Q: What does PBEsol give for SnTa8 (100) [I4/mmm] (19.6 Å thick layer)?
A: The density of states within about 0.2 eV of the Fermi level is 1.030 states/eV per atom.